{"compound": "Ba3ZrTa2O9", "space_group": "P4/mmm, No. 123", "system": "Zr_i^0 defect, 30-atom simulation cell, with respect to the elemental phases", "method": "r²SCAN-L", "remark": "doubtful: it includes the strain energy of another functional's geometry", "defect formation energy [eV]": 7.35}
{"compound": "PtZnIn", "space_group": "F-43m, No. 216", "system": "(110) slab, film 4.3 angstroms in thickness", "method": "r²SCAN+SOC", "vacuum work function [eV]": 4.48}
{"compound": "BeZnTe2", "space_group": "Pna21", "system": "(010) surface, 12.4 Å film", "method": "HSE06", "ionization potential [eV]": 5.79}
{"compound": "PdPt2Ni5", "space_group": "Cmmm", "method": "GGA-PBEsol", "calculated density [g/cm³]": 13.45, "average nearest-neighbor distance [Å]": 2.544, "lattice parameter a [Å]": 7.196, "b [Å]": 7.375, "c lattice constant [Å]": 3.676, "mean Pt–neighbor distance (12 nearest neighbors) [Å]": 2.584}